First-principles data

DFT-HSE06 gives the Ge(Sb) defect (4-fold site) in orthorhombic Sr₂Ir₄InSb₃ (space group C222) (on 1 of 9 sublattice sites) a density of electronic states g(E) within roughly 0.4 eV on either side of the Fermi level of 0.415 states/eV per atom.
HSE12s gives the (110) surface of Heusler NbCo2Al (space group Fm-3m) (8.3 Å film) a magnetization M of 0.57 μB/atom.
DFT-r2SCAN predicts that a (100)-oriented slab of Pd₄Au₄Ag (thickness ≈ 8 Å, indices referred to the ordered cell, Ni substituted for the outermost Au) has a density of electronic states g(E) within roughly 0.2 eV on either side of the Fermi level of 0.733 states/eV per atom, a near-EF spin polarization of -63.93 % and a maximum atom-resolved spin moment of 1.198 Bohr magnetons.
DFT-HSE06 gives the (100) surface of FeCo8 (space group I4/mmm) (7.4 Å film) (remark: doubtful: the run may have ended in a false, metastable or unconverged electronic or spin state) a density of electronic states g(E) within roughly 0.2 eV on either side of the Fermi level of 0.248 states/eV per atom, a near-EF spin polarization of -19.18 % and a maximum atom-resolved spin moment of 3.187 Bohr magnetons.
r2SCAN+SOC predicts that SrPdCuGe2 (space group I-4m2) has a density of electronic states g(E) within roughly 0.2 eV on either side of the Fermi level of 0.452 states/eV per atom.
DFT-PBEsol gives the neutral V(Zr) defect (site 1 of 2) in tetragonal Hf₂Zr₃N₅ (space group I4/mmm) (50 atoms per supercell) a density of electronic states g(E) within roughly 0.4 eV on either side of the Fermi level of 0.266 states/eV per atom.
DFT-r2SCAN predicts that the Bi(Nb) defect in A15 Nb₃In (on 1 of 24 sublattice sites) has a density of electronic states g(E) within roughly 0.4 eV on either side of the Fermi level of 0.970 states/eV per atom.
SCAN gives the (100) surface plane of orthorhombic BeCdSe₂ (space group Pna2₁) (d_slab = 16.8 Å) an E_vac − E_VBM of 6.09 eV.
HSE06+D3(BJ) gives monoclinic NiTa₂Se₆ (space group C2/m) a density of electronic states g(E) within roughly 0.2 eV on either side of the Fermi level of 0.146 states/eV per atom.
PET-OMat-S (machine-learned potential) predicts that orthorhombic TiNb₅Co₃Ni₃ (space group Imm2) has a ΔEf of -0.16 eV atom⁻¹.
DFT-r2SCAN gives the neutral In(Y) defect in tetragonal Y₂Zn₂In (space group P4/mbm) (30 atoms per supercell) an average outward movement of the atoms coordinating the defect site of -0.005 Å and a greatest distance moved by any host atom of 0.082 Å.
PET-OMat-S (machine-learned potential) gives orthorhombic Cr₄Cu₂CN (space group Pmm2) a modulus of rigidity (Hill average) of 50.36 GPa, a modulus of elasticity (Hill average) of 133.9 GPa, a highest zone-center phonon frequency of the computed cell of 684.9 cm⁻¹, an isotropic Poisson ratio (VRH) of 0.330, a longitudinal sound velocity vl (polycrystalline) of 5.347 km/s and a speed of sound (shear waves, polycrystal) of 2.693 km/s.
DFT (LDA) gives SnTeS (space group P42mc) (remark: doubtful: it relaxed to a cell whose proportions differ from the given one's by over 8%) an atomic volume of 28.5 A^3/atom.
DFT (LDA) predicts that tetragonal K₂In₃ (space group I4/mmm) (remark: doubtful: it includes the strain energy of another functional's geometry) has a ΔEf of -0.17 eV atom⁻¹.
DFT-r2SCAN predicts that tetragonal LiAgUF₈ (space group I4̄m2) has a ΔEf of -2.96 eV atom⁻¹.
DFT-HSE06 gives the (100) surface plane of tetragonal CeRuSi₃ (space group I4mm) (d_slab = 4.1 Å) (remark: doubtful: it includes the strain energy of another functional's geometry) a γ_surf of 1.64 J m⁻².
DFT-PBEsol gives cubic AgAu₃GeSb₃ (space group Pm3̄m) a ΔEf of 0.05 eV atom⁻¹.
DFT (LDA) gives the (110) surface plane of tetragonal ScAg₂Zn (space group P4mm) (d_slab = 9.4 Å) (remark: doubtful: it includes the strain energy of another functional's geometry) a γ_surf of 1.42 J m⁻².
DFT-r2SCAN predicts that the Mn(Hf) defect in cotunnite hafnium oxide (space group Pnma) (on 1 of 8 sublattice sites) (remark: doubtful: differences from other cells or methods may come from unequal k-meshes, smearings or other settings) has a maximum atom-resolved spin moment of 2.695 Bohr magnetons.
HSE12s predicts that tetragonal Co₄Ru₃Ni (space group P4̄m2) (remark: doubtful: the run may have ended in a false, metastable or unconverged electronic or spin state) has a density of electronic states g(E) within roughly 0.4 eV on either side of the Fermi level of 0.484 states/eV per atom, a near-EF spin polarization of -39.51 % and a maximum atom-resolved spin moment of 2.348 Bohr magnetons.
r2SCAN+D3(BJ) predicts that the In(Ge) defect in tetragonal germanium disulfide (space group P4₂/nmc) (on 1 of 18 sublattice sites) has a maximum atom-resolved spin moment of 0.060 Bohr magnetons.
r2SCAN0 predicts that Br substituting for Cl in Cs2TiF4Cl2 (space group C2/m) (1 in 8) has a theoretical largest energy gap near the Fermi level of 5.435 eV and a theoretical highest occupied to lowest unoccupied eigenvalue gap of 5.435 eV.
DFT-PBEsol gives tetragonal SrCu₂O₂ (space group I4₁/amd) an atomic volume of 14.4 A^3/atom.
DFT-r2SCAN predicts that trigonal InGaAlAs₃ (space group P3m1) has an atomic volume of 24.6 A^3/atom.
r2SCAN+SOC gives the (001) surface of ScGe (space group Pnma) (8.1 Å film) a density of electronic states g(E) within roughly 0.2 eV on either side of the Fermi level of 0.828 states/eV per atom.
DFT-r2SCAN gives the Pb(Cu) defect in monoclinic CuCdAlTe₃ (space group Cm) (on 1 of 6 sublattice sites) a unit-cell edge length a of 14.59 Å, a cell length b of 4.505 Å, a c-axis lattice parameter of 6.253 Å, a mean dopant-site bond length (CN = 4) of 3.083 Å and a volumetric strain based on volume per atom of 4.161 %.
DFT-PBEsol predicts that the (110) surface plane of monoclinic YAu₃Ga₂ (space group C2/m) (d_slab = 8.5 Å) has a density of electronic states g(E) within roughly 0.2 eV on either side of the Fermi level of 0.464 states/eV per atom.
DFT-PBEsol predicts that a neutral P-on-N antisite (site 2 of 2) in Ga2Al2N3P (space group Cmm2) (32-atom cell, from the pure elements) has an E_f of 1.30 eV.
r2SCAN+D3(BJ) gives a vanadium-for-W substitution (site 2 of 3) in monoclinic W₃ReS₂Se₆ (space group Pm) (on 1 of 6 sublattice sites) a density of electronic states g(E) within roughly 0.4 eV on either side of the Fermi level of 0.272 states/eV per atom.
DFT-HSE06 gives the neutral Nb(Zr) defect in trigonal HfZrNb₂N₄ (space group P3m1) (32-atom supercell, elemental reference states) (remark: doubtful: it includes the strain energy of another functional's geometry) an E_f of 1.19 eV.
r2SCAN+SOC predicts that the (110) surface plane of orthorhombic Ba₄AsSe₂ (space group Cmcm) (d_slab = 8.7 Å) (remark: doubtful: it includes the strain energy of another functional's geometry) has a γ_surf of 0.46 J m⁻².
DFT-r2SCAN gives the neutral V(Cr) defect in cubic AgCr₄AlS₈ (space group F4̄3m) (28 atoms per supercell) (remark: not the ground state) an average outward movement of the atoms coordinating the defect site of 0.082 Å and a greatest distance moved by any host atom of 0.164 Å.